First-principles data

## a-GaZnO (Ga:Zn = 1:1), Ga atom (bonded to 5 O; 3.83 Å from the defect) at an O vacancy holding one H (charge -1; as H on metal; the missing O was bonded to 1 Ga and 3 Zn; nearest metals Zn at 1.7 Å, Ga at 1.7 Å, Zn at 1.8 Å, Zn at 2.1 Å and Zn at 3.7 Å)
r2SCAN meta-GGA results
remark: not checked against measurements; a learned potential made the glass; it may ionize in a larger cell; metals trap two of the electrons; without the cell's charged background, about 0.2 eV higher per unit of positive charge; with the core hole its sign may differ
initial-state Ga 1s binding-energy shift (relative to its element's mean in the defect-free film): -0.30 eV
initial-state Ga 1s binding-energy shift (relative to the same atom without the defect): 0.04 eV

## amorphous Ga-Zn oxide (Ga:Zn = 5:1), Ga atom (bonded to 5 O; 3.27 Å from the defect) at an O vacancy holding one H (charge -1; as H on metal; the missing O was bonded to 3 Ga; nearest metals Ga at 1.6 Å, Ga at 1.7 Å, Ga at 2.1 Å, Ga at 3.2 Å and Ga at 3.6 Å)
r2SCAN meta-GGA results
remark: not checked against measurements; a learned potential made the glass; metals trap two of the electrons; without the cell's charged background, about 0.2 eV higher per unit of positive charge; with the core hole its sign may differ
initial-state Ga 1s binding-energy shift (relative to its element's mean in the defect-free film): -0.82 eV
initial-state Ga 1s binding-energy shift (relative to the same atom without the defect): 0.12 eV

## a-InGaO (In:Ga = 1:5), Ga atom (bonded to 5 O; 3.92 Å from the defect) at interstitial H (charge +1; as a hydroxyl; nearest metals Ga at 2.3 Å, Ga at 2.5 Å, Ga at 2.5 Å, Ga at 2.7 Å and Ga at 3.2 Å)
r2SCAN meta-GGA results
remark: not checked against measurements; a learned potential made the glass; without the cell's charged background, about 0.2 eV higher per unit of positive charge; with the core hole its sign may differ
initial-state Ga 1s binding-energy shift (relative to its element's mean in the defect-free film): -0.38 eV
initial-state Ga 1s binding-energy shift (relative to the same atom without the defect): 0.11 eV

## a-GaZnO (Ga:Zn = 1:5), Ga atom (bonded to 4 O; 3.23 Å from the defect) at interstitial H (charge +1; as a hydroxyl; nearest metals Zn at 2.4 Å, Ga at 2.5 Å, Zn at 2.6 Å, Zn at 2.6 Å and Zn at 2.8 Å)
r2SCAN meta-GGA results
remark: not checked against measurements; a learned potential made the glass; includes a lasting rearrangement of the glass; without the cell's charged background, about 0.2 eV higher per unit of positive charge; with the core hole its sign may differ
initial-state Ga 1s binding-energy shift (relative to its element's mean in the defect-free film): -0.31 eV
initial-state Ga 1s binding-energy shift (relative to the same atom without the defect): 0.25 eV

## a-InGaO (In:Ga = 1:2), Ga atom (bonded to 4 O; 3.61 Å from the defect) at an O vacancy (charge 0; the missing O was bonded to 2 In and 1 Ga; nearest metals In at 1.6 Å, Ga at 1.8 Å, In at 2.7 Å, Ga at 3.0 Å and Ga at 3.3 Å)
r2SCAN meta-GGA results
remark: not checked against measurements; a learned potential made the glass; with the core hole its sign may differ
initial-state Ga 1s binding-energy shift (relative to its element's mean in the defect-free film): -0.34 eV
initial-state Ga 1s binding-energy shift (relative to the same atom without the defect): 0.11 eV

## a-InGaO (In:Ga = 2:1), Ga atom (bonded to 4 O; 3.10 Å from the defect) at interstitial H (charge -1; as H on metal; nearest metals In at 1.9 Å, In at 2.3 Å, Ga at 3.0 Å, Ga at 3.1 Å and In at 3.2 Å)
r2SCAN meta-GGA results
remark: not checked against measurements; a learned potential made the glass; usually not the lowest form at this charge; without the cell's charged background, about 0.2 eV higher per unit of positive charge; with the core hole its sign may differ
initial-state Ga 1s binding-energy shift (relative to its element's mean in the defect-free film): 0.06 eV
initial-state Ga 1s binding-energy shift (relative to the same atom without the defect): -0.20 eV

## a-InGaZnO (In:Ga:Zn = 1:3:2), Ga atom (bonded to 5 O; 3.18 Å from the defect) at an O vacancy with one H 3.8 Å away (charge -1; as H on metal; the missing O was bonded to 3 Ga; the metals nearest to the vacant site are Ga at 1.4 Å, In at 2.1 Å, Zn at 2.4 Å, Ga at 3.3 Å and Ga at 3.4 Å)
r2SCAN meta-GGA results
remark: not checked against measurements; a learned potential made the glass; metals trap two of the electrons, and in HSE06 such forms are almost never as stable as charge +1; without the cell's charged background, about 0.2 eV higher per unit of positive charge; with the core hole its sign may differ
initial-state Ga 1s binding-energy shift (relative to its element's mean in the defect-free film): -0.25 eV
initial-state Ga 1s binding-energy shift (relative to the same atom without the defect): -0.10 eV

## a-GaZnO (Ga:Zn = 2:1), Ga atom (bonded to 4 O; 3.11 Å from the defect) at an O vacancy holding one H (charge -1; as H on metal; the missing O was bonded to 2 Ga and 1 Zn; nearest metals Ga at 1.6 Å, Zn at 1.8 Å, Ga at 3.1 Å, Zn at 3.4 Å and Ga at 3.5 Å)
r2SCAN meta-GGA results
remark: not checked against measurements; a learned potential made the glass; metals trap two of the electrons; without the cell's charged background, about 0.2 eV higher per unit of positive charge; with the core hole its sign may differ
initial-state Ga 1s binding-energy shift (relative to its element's mean in the defect-free film): -0.13 eV
initial-state Ga 1s binding-energy shift (relative to the same atom without the defect): 0.01 eV

## a-InGaZnO (In:Ga:Zn = 2:3:1), Ga atom (bonded to 5 O; 3.54 Å from the defect) at an O vacancy holding one H (charge +1; as H on metal; the missing O was bonded to 1 In, 2 Ga and 1 Zn; nearest metals Ga at 2.0 Å, Zn at 2.1 Å, In at 2.3 Å, Ga at 2.4 Å and Ga at 3.4 Å)
r2SCAN meta-GGA results
remark: not checked against measurements; a learned potential made the glass; includes a lasting rearrangement of the glass; without the cell's charged background, about 0.2 eV higher per unit of positive charge; with the core hole its sign may differ
initial-state Ga 1s binding-energy shift (relative to its element's mean in the defect-free film): 0.08 eV
initial-state Ga 1s binding-energy shift (relative to the same atom without the defect): -0.13 eV

## amorphous form of Ga2O3, Ga atom (with a share of the trapped electrons; neighbours O at 1.87, 1.89 and 1.89 Å; nearest metal Ga at 2.41 Å; 3.21 Å from the defect) at interstitial H (charge -1; as a hydroxyl; nearest metals Ga at 2.4 Å, Ga at 2.6 Å, Ga at 2.6 Å, Ga at 2.7 Å and Ga at 2.8 Å)
r2SCAN meta-GGA results
remark: not checked against measurements; a learned potential made the glass; metals trap two of the electrons; includes a lasting rearrangement of the glass; without the cell's charged background, about 0.2 eV higher per unit of positive charge; with the core hole its sign may differ
initial-state Ga 1s binding-energy shift (relative to its element's mean in the defect-free film): -0.36 eV
initial-state Ga 1s binding-energy shift (relative to the same atom without the defect): -0.05 eV

## a-InGaZnO (In:Ga:Zn = 1:4:1), Ga atom (bonded to 4 O; 2.34 Å from the defect) at interstitial H (charge +1; as a hydroxyl; nearest metals Ga at 2.3 Å, In at 2.8 Å, Ga at 3.0 Å, Zn at 3.1 Å and Ga at 3.2 Å)
r2SCAN meta-GGA results
remark: not checked against measurements; a learned potential made the glass; includes a lasting rearrangement of the glass; without the cell's charged background, about 0.2 eV higher per unit of positive charge; with the core hole its sign may differ
initial-state Ga 1s binding-energy shift (relative to its element's mean in the defect-free film): -0.05 eV
initial-state Ga 1s binding-energy shift (relative to the same atom without the defect): 0.23 eV

## amorphous InGaZnO4 generated with a cooling rate of 3 K/ps, Ga atom (bonded to 4 O; 3.40 Å from the defect) at an O vacancy (charge +2; the missing O was bonded to 1 In and 1 Ga; nearest metals In at 2.3 Å, Zn at 2.9 Å, Ga at 3.1 Å, In at 3.2 Å and In at 3.3 Å)
r2SCAN meta-GGA results
remark: not checked against measurements; a learned potential made the glass; includes a lasting rearrangement of the glass; without the cell's charged background, about 0.2 eV higher per unit of positive charge; with the core hole its sign may differ
initial-state Ga 1s binding-energy shift (relative to its element's mean in the defect-free film): 0.02 eV
initial-state Ga 1s binding-energy shift (relative to the same atom without the defect): 0.03 eV

## a-InGaZnO (In:Ga:Zn = 3:2:1), Ga atom (neighbours O at 1.85, 1.85, 1.86 and 1.89 Å; nearest metal Ga at 3.21 Å; 2.63 Å from the defect) at interstitial H (charge +1; as a hydroxyl; nearest metals Zn at 2.4 Å, In at 2.5 Å, Zn at 2.5 Å, Ga at 2.6 Å and Zn at 2.7 Å)
r2SCAN meta-GGA results
remark: not checked against measurements; a learned potential made the glass; without the cell's charged background, about 0.2 eV higher per unit of positive charge; with the core hole its sign may differ
initial-state Ga 1s binding-energy shift (relative to its element's mean in the defect-free film): 0.28 eV
initial-state Ga 1s binding-energy shift (relative to the same atom without the defect): 0.36 eV

## amorphous In-Ga oxide (In:Ga = 1:1), Ga atom (bonded to 4 O and 1 H; to 4 O without the defect; 1.71 Å from the defect) at an O vacancy holding one H (charge +1; as H on metal; the missing O was bonded to 3 Ga; nearest metals Ga at 1.7 Å, Ga at 2.0 Å, Ga at 2.3 Å, Ga at 3.3 Å and In at 3.5 Å)
r2SCAN meta-GGA results
remark: not checked against measurements; a learned potential made the glass; without the cell's charged background, about 0.2 eV higher per unit of positive charge; with the core hole its sign may differ
initial-state Ga 1s binding-energy shift (relative to its element's mean in the defect-free film): 0.32 eV
initial-state Ga 1s binding-energy shift (relative to the same atom without the defect): 0.41 eV

## amorphous In-Ga-Zn oxide (In:Ga:Zn = 2:1:3), Ga atom (bonded to 4 O; 3.06 Å from the defect) at an O vacancy holding one H (charge -1; as H on metal; the missing O was bonded to 2 In, 1 Ga and 1 Zn; nearest metals In at 1.8 Å, In at 2.2 Å, Ga at 2.4 Å, Zn at 2.8 Å and Zn at 3.4 Å)
r2SCAN meta-GGA results
remark: not checked against measurements; a learned potential made the glass; it may ionize in a larger cell; metals trap two of the electrons, and in HSE06 such forms are almost never as stable as charge +1; includes a lasting rearrangement of the glass; without the cell's charged background, about 0.2 eV higher per unit of positive charge; with the core hole its sign may differ
initial-state Ga 1s binding-energy shift (relative to its element's mean in the defect-free film): -0.25 eV
initial-state Ga 1s binding-energy shift (relative to the same atom without the defect): -0.12 eV

## a-InGaZnO (In:Ga:Zn = 1:3:6), Ga atom (bonded to 4 O; 3.09 Å from the defect) at interstitial H (charge +1; as a hydroxyl; nearest metals Zn at 2.3 Å, Ga at 2.5 Å, Ga at 2.6 Å, Zn at 2.7 Å and Ga at 3.1 Å)
r2SCAN meta-GGA results
remark: not checked against measurements; a learned potential made the glass; without the cell's charged background, about 0.2 eV higher per unit of positive charge; with the core hole its sign may differ
initial-state Ga 1s binding-energy shift (relative to its element's mean in the defect-free film): 0.34 eV
initial-state Ga 1s binding-energy shift (relative to the same atom without the defect): 0.19 eV

## amorphous In-Ga-Zn oxide (In:Ga:Zn = 2:1:2), Ga atom (bonded to 4 O and 1 H; to 4 O without the defect; 2.03 Å from the defect) at interstitial H (charge -1; as H on metal; nearest metals Zn at 1.7 Å, Ga at 2.0 Å, Zn at 2.0 Å, Ga at 3.1 Å and Zn at 3.2 Å)
r2SCAN meta-GGA results
remark: not checked against measurements; a learned potential made the glass; usually not the lowest form at this charge; without the cell's charged background, about 0.2 eV higher per unit of positive charge; with the core hole its sign may differ
initial-state Ga 1s binding-energy shift (relative to its element's mean in the defect-free film): 0.06 eV
initial-state Ga 1s binding-energy shift (relative to the same atom without the defect): 0.07 eV

## a-InGaZnO (In:Ga:Zn = 3:1:1), Ga atom (neighbours O at 1.82, 1.84, 1.84 and 1.88 Å; nearest metal Ga at 3.08 Å), melt-quench model no. 6, without defects
r2SCAN meta-GGA results
remark: not checked against measurements; a learned potential made the glass
initial-state Ga 1s binding-energy shift (relative to its element's mean in the defect-free film): -0.25 eV